First-principles data

An In-for-Hf substitution (In_{Hf}) in polar orthorhombic hafnium oxide [Pca21, no. 29] (charge -2, spin 1/2, about C1 symmetry, nucleus: O with 2 Hf at 2.03 Å and 1 In at 2.15 Å, 2.15 Å from the atom with the most spin) was studied in HSE06 hybrid DFT (remark: this charge is never the stable one; the electron may be partly the host's own), where its principal ¹⁷O hyperfine value (smallest in size) equals -101 MHz, its principal ¹⁷O hyperfine value (middle in size) equals -101 MHz, its principal ¹⁷O hyperfine value (largest in size) equals -127 MHz and its core-polarization part of the isotropic ¹⁷O hyperfine coupling equals 5.38 MHz.
Within HSE06 hybrid DFT, an Ir-for-Ti substitution (Ir_{Ti}) in tetragonal strontium titanate [I4/mcm, no. 140] (charge +2, spin 3/2, about C1 symmetry, nucleus: O with 2 Ti at 1.87 to 2.05 Å and 2 Sr at 2.67 to 2.69 Å, 4.28 Å from the atom with the most spin, mean of 2 alike) (remark: some of the distortion may be the host's own) is found to have a principal ¹⁷O hyperfine value (smallest in size) of 0.17 MHz, a principal ¹⁷O hyperfine value (middle in size) of 0.19 MHz, a principal ¹⁷O hyperfine value (largest in size) of -1.70 MHz and a core-polarization part of the isotropic ¹⁷O hyperfine coupling of 0.44 MHz.
A N-for-O substitution paired with a Na-for-Zn substitution (N_{O}–Na_{Zn}) in zinc oxide (charge -1, spin 1/2, about C3v symmetry, nucleus: O with 4 Zn at 1.96 to 1.99 Å, 3.29 Å from the atom with the most spin, mean of 6 alike) was studied in HSE06 hybrid DFT, where its principal ¹⁷O hyperfine value (smallest in size) equals 1.42 MHz, its principal ¹⁷O hyperfine value (middle in size) equals 1.94 MHz, its principal ¹⁷O hyperfine value (largest in size) equals 2.07 MHz and its core-polarization part of the isotropic ¹⁷O hyperfine coupling equals -0.09 MHz.
Cu on Y's site in cubic Y2O3 [Ia-3] (charge +1, spin 1/2, on the Y site with 6 O at a mean 2.28 Å, about C1 symmetry, nucleus: O with 3 Y at 2.27 to 2.37 Å, with the most spin) was studied in HSE06 hybrid DFT, where its principal ¹⁷O hyperfine value (smallest in size) equals 79.9 MHz, its principal ¹⁷O hyperfine value (middle in size) equals 81.4 MHz, its principal ¹⁷O hyperfine value (largest in size) equals -292 MHz and its core-polarization part of the isotropic ¹⁷O hyperfine coupling equals 106 MHz.
A Si-for-Hf substitution paired with interstitial O (Si_{Hf}–O_{i}) in ordered Hf0.5Zr0.5O2 [Pc, no. 7] (polar orthorhombic phase, Hf and Zr in alternate (001) planes, charge +1, spin 1/2, about C1 symmetry, nucleus: O with 1 Si at 1.88 Å, 1 Hf at 2.09 Å and 1 Zr at 2.19 Å, 2.43 Å from the atom with the most spin) was studied in HSE06 hybrid DFT (remark: this charge is never the stable one), where its principal ¹⁷O hyperfine value (smallest in size) equals 3.03 MHz, its principal ¹⁷O hyperfine value (middle in size) equals 3.23 MHz, its principal ¹⁷O hyperfine value (largest in size) equals -12.1 MHz and its core-polarization part of the isotropic ¹⁷O hyperfine coupling equals 3.87 MHz.
A C-for-Si substitution paired with a Zr-for-Si substitution (C_{Si}–Zr_{Si}) in low quartz (silica) (charge -1, spin 1/2, about C1 symmetry, nucleus: O with 1 C at 1.38 Å and 1 Si at 1.63 Å, 1.38 Å from the atom with the most spin) was studied in HSE06 hybrid DFT (remark: a lower, rearranged state exists), where its principal ¹⁷O hyperfine value (smallest in size) equals 0.85 MHz, its principal ¹⁷O hyperfine value (middle in size) equals 1.52 MHz, its principal ¹⁷O hyperfine value (largest in size) equals -51.3 MHz and its core-polarization part of the isotropic ¹⁷O hyperfine coupling equals 12.8 MHz.
Within HSE06 hybrid DFT, a Ge-for-Zr substitution paired with a Sr-for-Zr substitution (Ge_{Zr}–Sr_{Zr}) in monoclinic zirconia (charge -1, spin 1/2, about C1 symmetry, nucleus: O with 3 Zr at 2.06 to 2.14 Å, 2.71 Å from the atom with the most spin) (remark: this charge is never the stable one) is found to have a principal ¹⁷O hyperfine value (smallest in size) of -1.16 MHz, a principal ¹⁷O hyperfine value (middle in size) of -1.29 MHz, a principal ¹⁷O hyperfine value (largest in size) of -10.6 MHz and a core-polarization part of the isotropic ¹⁷O hyperfine coupling of 2.43 MHz.
A Tc-for-Mg substitution (Tc_{Mg}) in magnesium oxide (charge +3, spin 1, about D4h symmetry, nucleus: O with 6 Mg at 2.08 to 2.14 Å, 3.6 Å from the atom with the most spin, mean of 8 alike) was studied in HSE06 hybrid DFT, where its principal ¹⁷O hyperfine value (smallest in size) equals 0.17 MHz, its principal ¹⁷O hyperfine value (middle in size) equals -0.24 MHz, its principal ¹⁷O hyperfine value (largest in size) equals -0.64 MHz and its core-polarization part of the isotropic ¹⁷O hyperfine coupling equals -0.01 MHz.
Within HSE06 hybrid DFT, Au on Al's site in α-Al2O3 [R-3c] (charge -1, spin 1/2, about C1 symmetry, nucleus: O with 3 Al at 1.81 to 1.93 Å and 1 Au at 2.05 Å, 2.05 Å from the atom with the most spin) is found to have a principal ¹⁷O hyperfine value (smallest in size) of -24.6 MHz, a principal ¹⁷O hyperfine value (middle in size) of -24.9 MHz, a principal ¹⁷O hyperfine value (largest in size) of -83.9 MHz and a core-polarization part of the isotropic ¹⁷O hyperfine coupling of 15.7 MHz.
An Y-for-Zr substitution (Y_{Zr}) in zirconium silicate [I41/amd, no. 141] (charge 0, spin 1/2, about C1 symmetry, nucleus: O with 1 Si at 1.64 Å and 2 Zr at 2.16 to 2.28 Å, 2.69 Å from the atom with the most spin) was studied in HSE06 hybrid DFT (remark: the defect's images may have set the spin's place), where its principal ¹⁷O hyperfine value (smallest in size) equals -2.28 MHz, its principal ¹⁷O hyperfine value (middle in size) equals -2.40 MHz, its principal ¹⁷O hyperfine value (largest in size) equals -10.0 MHz and its core-polarization part of the isotropic ¹⁷O hyperfine coupling equals 1.92 MHz.
A Ca-for-Ga substitution paired with a F-for-O substitution (Ca_{Ga}–F_{O}) in monoclinic gallium oxide (charge +1, spin 1/2, on the O site with 3 Ga at a mean 1.91 Å and the Ga site with 6 O at a mean 2.00 Å, about C1 symmetry, nucleus: O with 3 Ga at 1.86 to 1.95 Å, 2.78 Å from the atom with the most spin) was studied in HSE06 hybrid DFT, where its principal ¹⁷O hyperfine value (smallest in size) equals -0.14 MHz, its principal ¹⁷O hyperfine value (middle in size) equals 0.15 MHz, its principal ¹⁷O hyperfine value (largest in size) equals -20.9 MHz and its core-polarization part of the isotropic ¹⁷O hyperfine coupling equals 5.54 MHz.